Calculated properties

NbWC2 [P4/mmm] | PBEsol | compression modulus: 356 GPa
4H-Ge, (0001) slab, 20.0 Å thick hydrogen-passivated film | r²SCAN | E<sub>vac</sub> − E<sub>CBM</sub>: 4.22 eV
Si<sub>2</sub>GeN<sub>4</sub> [P2<sub>1</sub>/m, no. 11], (010) slab, film 6.0 angstroms in thickness | PET-OMat-S (machine-learned potential) | surface energy σ: 2.33 J m-2
B20 RuGe [P2<sub>1</sub>3, no. 198], (001) slab, film 7.2 angstroms in thickness | PBE (remark: doubtful: it includes the strain energy of another functional's geometry) | surface energy σ: 1.60 J m-2
WSeTe [P6<sub>3</sub>mc, no. 186], 2D sheet, 2 ML | PBE+D3(BJ) (remark: doubtful) | E<sub>vac</sub> − E<sub>CBM</sub>: 3.16 eV
TiIrO4 [Cmmm] | PBE | D(E) averaged from about 0.4 eV below to about 0.4 eV above E<sub>F</sub>: 0.383 states/eV per atom
Mg<sub>2</sub>AsI [R3m, no. 160], (11-20) slab, film 4.4 angstroms in thickness | PET-MAD-S 1.6+D3(BJ) (machine-learned potential) | surface energy σ: 0.41 J m-2
Te-I, (0001) slab, film 11.9 angstroms in thickness | PBEsol | average distance from each atom to its closest neighbor: 3.047 Å | extent of the slab's atomic coordinates along the surface normal: 9.564 Å | closest atom–atom distance: 3.045 Å
Sb<sub>6</sub>SSe<sub>4</sub>Te<sub>4</sub> [Cm, no. 8] | PET-MAD-S 1.6+D3(BJ) (machine-learned potential) (remark: without LO-TO splitting) | highest-frequency Γ mode without LO–TO splitting: 194 cm^-1
MgIn<sub>3</sub> [I4/mmm, no. 139], Zn<sub>In</sub> (site 1 of 2), site fraction 1/27 | PBE | D(E) averaged from about 0.4 eV below to about 0.4 eV above E<sub>F</sub>: 0.451 states/eV per atom
ZnSc<sub>2</sub>O<sub>4</sub> [Fd-3m, no. 227] | PBE | calculated electronic band gap: 3.01 eV
Ga4PAs3 [Cm], (010) surface, 4.0 Å film | MS2 | VBM depth below vacuum: 5.52 eV
YScIn<sub>2</sub>N<sub>4</sub> [R-3m, no. 166], (11-20) slab, film 6.7 angstroms in thickness | LDA | E<sub>vac</sub> − E<sub>CBM</sub>: 4.11 eV
Sc<sub>3</sub>In<sub>2</sub>N<sub>5</sub> [I4/mmm, no. 139], (110) slab, film 9.2 angstroms in thickness | PBEsol (remark: doubtful: it includes the strain energy of another functional's geometry) | surface energy σ: 1.18 J m-2
In<sub>2</sub>Al<sub>8</sub>P<sub>5</sub>SbAs<sub>4</sub> [Cm, no. 8] | MACE-MPA-0 (machine-learned potential) | Voigt–Reuss–Hill shear modulus: 34.77 GPa | aggregate Young's modulus Y (VRH): 90.95 GPa | highest Gamma-point phonon wavenumber of the calculated cell: 417.7 cm^-1 | mixing energy relative to In<sub>2</sub>Al<sub>8</sub>P<sub>5</sub>Sb<sub>5</sub> and In<sub>2</sub>Al<sub>8</sub>P<sub>5</sub>As<sub>5</sub> in the Cm structure: 4.046 meV atom⁻¹ | ν<sub>H</sub>: 0.308 | Vickers hardness (empirical model): 5.251 GPa
SnSi2CGe2 [P3m1], under -2% of biaxial strain in the (0001) plane (on the ordered crystal's own axes) | HSEsol | calculated energy of the lowest unoccupied state relative to the highest occupied state: 0.050 eV